Calculated properties

Within DFT (r2SCAN), RbNa2NpO5 (Immm) (remark: elastically unstable) is found to have an elastic constant (C44) of -27.8 GPa, an elastic constant (C55) of 32.3 GPa and an elastic constant (C66) of 22.7 GPa.
Cs2In2(Te4O10)(TeO3)2 (P-1) was studied in DFT (r2SCAN), where its elastic constant (C24) equals -1.9 GPa, its elastic constant (C25) equals -1.4 GPa, its elastic constant (C26) equals 7.1 GPa, its elastic constant (C34) equals 2.0 GPa, its elastic constant (C35) equals -3.0 GPa and its elastic constant (C36) equals 3.7 GPa.
Within r2SCAN+U, orthorhombic Ni₅VO₄(BO₃)₂ (Pmc2₁, #26) is found to have an elastic constant (C11) of 305 GPa, an elastic constant (C12) of 117 GPa, an elastic constant (C13) of 104 GPa, an elastic constant (C22) of 327 GPa, an elastic constant (C23) of 137 GPa and an elastic constant (C33) of 369 GPa.
trigonal Li₂Pt(OH)₆ (P3̄, #147) was studied in r2SCAN+rVV10, where its elastic constant (C11) equals 108 GPa, its elastic constant (C12) equals 33.8 GPa, its elastic constant (C13) equals 25.2 GPa, its elastic constant (C33) equals 85.0 GPa, its elastic constant (C44) equals 28.2 GPa and its elastic constant (C14) equals -0.2 GPa.
Dy2VO5 (P21/c) was studied in r2SCAN+U, where its elastic constant (C11) equals 165 GPa, its elastic constant (C12) equals 137 GPa, its elastic constant (C13) equals 53.2 GPa, its elastic constant (C22) equals 294 GPa, its elastic constant (C23) equals 91.2 GPa and its elastic constant (C33) equals 195 GPa.
triclinic CoMn₅(PO₄)₆ (P1, #1) was studied in r2SCAN+U, where its elastic constant (C45) equals -0.1 GPa, its elastic constant (C46) equals 11.2 GPa and its elastic constant (C56) equals -4.4 GPa.
Within DFT (r2SCAN), RhCuGa2 (I-4m2) is found to have an elastic constant (C11) of 225 GPa, an elastic constant (C12) of 193 GPa, an elastic constant (C13) of 104 GPa, an elastic constant (C33) of 243 GPa, an elastic constant (C44) of 65.7 GPa and an elastic constant (C66) of 109 GPa.
Within DFT (r2SCAN), orthorhombic DyPdAs (Pnma, #62) is found to have an elastic constant (C11) of 166 GPa, an elastic constant (C12) of 81.0 GPa, an elastic constant (C13) of 68.0 GPa, an elastic constant (C22) of 195 GPa, an elastic constant (C23) of 101 GPa and an elastic constant (C33) of 205 GPa.
Within DFT (r2SCAN), orthorhombic Ho₂Pt (Pnma, #62) is found to have an elastic constant (C44) of 27.3 GPa, an elastic constant (C55) of 15.3 GPa and an elastic constant (C66) of 34.1 GPa.
orthorhombic MgZr₃N (Cmcm, #63) was studied in DFT (r2SCAN), where its elastic constant (C11) equals 255 GPa, its elastic constant (C12) equals 62.0 GPa, its elastic constant (C13) equals 65.0 GPa, its elastic constant (C22) equals 142 GPa, its elastic constant (C23) equals 68.1 GPa and its elastic constant (C33) equals 183 GPa.
orthorhombic NbMnNiPt (Pmmm, #47) was studied in DFT (r2SCAN), where its elastic constant (C11) equals 254 GPa, its elastic constant (C12) equals 141 GPa, its elastic constant (C13) equals 150 GPa, its elastic constant (C22) equals 268 GPa, its elastic constant (C23) equals 152 GPa and its elastic constant (C33) equals 355 GPa.
Within r2SCAN+rVV10, monoclinic Bi₂Sn₃S₈ (C2/m, #12) is found to have an elastic constant (C11) of 53.3 GPa, an elastic constant (C12) of 23.8 GPa, an elastic constant (C13) of 23.8 GPa, an elastic constant (C22) of 85.9 GPa, an elastic constant (C23) of 32.1 GPa and an elastic constant (C33) of 66.9 GPa.
Within DFT (r2SCAN), Mn2CoIn (Imm2) is found to have an elastic constant (C44) of 33.9 GPa, an elastic constant (C55) of 110 GPa and an elastic constant (C66) of 105 GPa.
Within r2SCAN+rVV10, Ta2SiTe4 (P21/c) is found to have an elastic constant (C11) of 154 GPa, an elastic constant (C12) of 40.8 GPa, an elastic constant (C13) of 9.0 GPa, an elastic constant (C22) of 162 GPa, an elastic constant (C23) of 12.8 GPa and an elastic constant (C33) of 36.7 GPa.
Within r2SCAN+U, triclinic Zr₉VO₂₀ (P1, #1) is found to have an elastic constant (C24) of 21.1 GPa, an elastic constant (C25) of -17.7 GPa, an elastic constant (C26) of -35.4 GPa, an elastic constant (C34) of 9.8 GPa, an elastic constant (C35) of 68.4 GPa and an elastic constant (C36) of -8.8 GPa.
Within r2SCAN+rVV10, triclinic C₂₂H₃₂S₄ (P1̄, #2) is found to have an elastic constant (C45) of 1.0 GPa, an elastic constant (C46) of 0.6 GPa and an elastic constant (C56) of 3.2 GPa.